1. clean (10-10)-oriented AlN surface, surface Al atom (bonded to 3 N, and to O of the adsorbate; 0.1 Å above the adsorbate-free surface's top heavy atom; one of 2 alike) beside reacted acetylacetone (enol) (split into C5H7O2 (on Al and N) and H (on N)), surface concentration Γ = 1.08 nm⁻²: r²SCAN ΔSCF on r²SCAN+rVV10 geometries (remark: its lab check passed, but had no case like this; other products may be lower) Al 2p3/2 BE shift from the substrate signal 0.49 eV, Al 2p3/2 initial-state shift vs. the substrate line 0.23 eV, final-state relaxation term in BE(Al 2p3/2) − BE(substrate Al 2p3/2) 0.26 eV
2. bare alpha-Al2O3 (0001), Al atom (bonded to 3 Cl, and to 3 O of the surface) of intact adsorbed AlCl3, surface concentration Γ = 0.73 nm⁻²: r²SCAN ΔSCF on r²SCAN+rVV10 geometries (remark: not checked against measurements) ΔBE(Al 2p3/2) vs. gas-phase AlCl3 (reference Al bonded to 3 Cl) -1.95 eV, Al 2p3/2 CLS in the initial-state approximation, relative to Al bonded to 3 Cl in an isolated AlCl3 molecule -0.76 eV, final-state effect on the Al 2p3/2 core-electron binding energy shift from Al bonded to 3 Cl in gaseous AlCl3 -1.19 eV